Computed values

Ge3 N4 O2 Si1 (P1) was studied in GGA-PBE, where its transverse speed of sound in a polycrystal equals 4.066 km/s and its elastic Debye temperature equals 558.7 K.